First-principles data

| formula | symmetry | case | theory | remark | result |
|---|---|---|---|---|---|
| C₄H₂₀B₄Br₂N₂O₆ | P1̄ | P = 3 GPa | r2SCAN+D3(BJ) | doubtful | hole mass (harmonic mean over directions) 3.869 m_e |
| Ni₃AgSn₂Sb | Cm | - | TASK | - | computed band gap 0.00 eV |